We ran r²SCAN, from the optical spectrum on MgHgCd (P4mm) and found that its ωp,intra is 8.49 eV. When Ba3Al2Ge2 (Immm) is calculated with r²SCAN, from the optical spectrum, the ωp,intra is 2.03 eV. When hexagonal BaTaS3 (P63/mmc) is calculated with r²SCAN+rVV10, from the optical spectrum, the ωp,intra is 2.52 eV. We ran r²SCAN+rVV10, from the optical spectrum on ThTe (P-6m2) and found that its ωp,intra is 1.52 eV. When Nb2CN (P4/mmm) is calculated with r²SCAN, from the optical spectrum, the ωp,intra is 8.51 eV. We ran r²SCAN+rVV10, from the optical spectrum on orthorhombic TaNbN2Br2 (Pmm2) and found that its ωp,intra is 3.65 eV. When tetragonal YAu8 (I4/mmm) is calculated with r²SCAN, from the optical spectrum, the ωp,intra is 5.27 eV. We ran PBEsol, from the optical spectrum on rhombohedral LiTi2B2H2 (R-3m) (wavelength: 633, thickness: 10) and found that its ωp,intra is 3.48 eV.